First-principles data

At the SCAN+rVV10 level, ZrAuCd4 (space group P6/mmm) shows a calculated band gap of 0.00 eV.